With PBEsol, we obtain for AlN in the layered hexagonal phase, with the layers constrained to be flat (+1% biaxial strain relative to the wurtzite phase's (0001) plane) (remark: not checked against measurements) a unit-cell dimension a of 3.144 Å and a lattice parameter c of 4.347 Å.